Calculated properties

ordered BeZnS0.5Te1.5 [#25], at 1 GPa | B1WC | calculated bandgap 2.36 eV
Cr5B3 [#140], +3.38% shear strain between [001] and [100] | r2SCAN+rVV10 | calculated bandgap 0.00 eV; vs measured: unstrained Cr5B3 (I4/mcm): band gap 0 eV (metallic, no gap)
ordered Ga0.875Al0.125Te0.125Se0.875 [#156] | DD-RSH-CAM | calculated bandgap 1.74 eV
AlScAgLiSe4 [#5] | HSE | calculated bandgap 3.10 eV
AcKCl4 [#74] | GGA-PBEsol | calculated bandgap 4.57 eV
KAsHf2O6 [#38], at 9 GPa | GGA-PBEsol | calculated bandgap 3.41 eV
Ru7Ti2 [#69] | rMS-RPBEl | calculated bandgap 0.00 eV
USrCa2O6 [#148] | HSE | calculated bandgap 4.20 eV
K2ZrBr5Cl [I4mm], on the lattice of Rb2ZrBr5Cl | DD-RSH-CAM | calculated bandgap 5.52 eV
Al3Mg3Ti2 [#47] | r²SCAN | calculated bandgap 0.00 eV
CuBaAsF [#129] | PBEsol+U | calculated bandgap 0.00 eV
Ta3NaK2O9 [#164], -2.4% biaxial strain in the (0001) plane | BLYP | calculated bandgap 2.26 eV
ordered Ba0.5Ca0.5HfO3 [#25] | HSE06@PBE | calculated bandgap 5.41 eV
ordered In0.5Al0.5As0.75Sb0.25 [#160] | r²SCAN (remark: doubtful: the gap is so narrow that the bands may be crossed or inverted) | calculated bandgap 0.02 eV
Al8Ru2Ni3Rh3 [#123] | HSEsol | calculated bandgap 0.00 eV
ZrSe3 [#11], +0.8% uniaxial strain along [001] | rev-vdW-DF2 (remark: doubtful: the gap is so narrow that the bands may be crossed or inverted) | calculated bandgap 0.08 eV; vs measured: unstrained ZrSe3 (ZrSe3 type, P21/m): optical gap 1.25 eV
TlSnAgS3 [#63], +1.6% biaxial strain in the (001) plane | HSEsol | calculated bandgap 0.91 eV
PdNi11Ta2Ca2 [#139] | BEEF-vdW | calculated bandgap 0.00 eV
cubic Na3SbSe4 [#217] | r²SCAN | calculated bandgap 1.40 eV
AlW6Nb [#123], +1.6% biaxial strain in the (001) plane | TM | calculated bandgap 0.00 eV
LiS [#194], +3% biaxial strain in the (0001) plane | r²SCAN | calculated bandgap 1.62 eV
Na3Cu3P2Se2S6 [P1] | HSE | calculated bandgap 2.86 eV
Cu6Hf2TaAs6 [P-31m], +3% biaxial strain in the (11-20) plane | HSE | calculated bandgap 0.00 eV
SOCl2 [P21/m] | r2SCAN+D3(BJ) | calculated bandgap 3.67 eV